| compound | space group | case | observed | theory | result |
|---|---|---|---|---|---|
| AlN (aluminum nitride) | - | pair made of a B dopant on an Al site and a Ge dopant on an Al site | - | HSE06 hybrid DFT | binding energy (positive if they attract) (Fermi level at the valence band's top) -0.46 eV; binding energy (positive if they attract) (Fermi level at mid-gap) 0.08 eV; binding energy (positive if they attract) (Fermi level at the conduction band's bottom) 0.67 eV; binding energy (positive if they attract) (between neutral defects) 0.43 eV |
| Sc8CN3 | R-3m, no. 166 | - | - | r2SCAN meta-GGA | formation energy -1.22 eV per atom |
| BaMgF4 (barium magnesium fluoride) | Cmc21, no. 36 | missing F atom, site 4a at 0 0.48 0.35, in the growth that favours it most | - | r2SCAN with HSE06 band edges | formation energy with Fermi level at valence band top (charge +1) -6.52 eV; formation energy with Fermi level at valence band top (charge 0) 1.12 eV; formation energy with Fermi level at valence band top (charge -1) 9.07 eV |
| Sr0.625Ca0.375V3O7 | Pnma | random alloy | - | r2SCAN+U | mixing energy 2.6 meV/atom; interaction parameter 0.120 eV per shared site; net spin moment 0.00 μB/atom; density 3.77 g/cm³; volume above Vegard's law -0.5 % |
| L10 iron palladium(101) | P4/mmm, no. 123 | FePd termination above FePd | - | r2SCAN meta-GGA | work function 4.61 eV |
| delta-molybdenum mononitride(10-11) | P63mc, no. 186 | 2 N termination above 4 Mo | MoN (phase not stated): work function = 5.33 eV (capacitor top electrode material) | r2SCAN meta-GGA | work function 3.78 eV |
| BiHfSbO6(10-12) | P-31c, no. 163 | 2 O termination above O, from the bulk band edges | - | r2SCAN meta-GGA | electron affinity 3.90 eV |
| GdScO3 | Pnma | (100) surface, ending in 2 O over GdO | - | r2SCAN meta-GGA | moment within spheres of topmost atoms (Gd) 6.81 μB |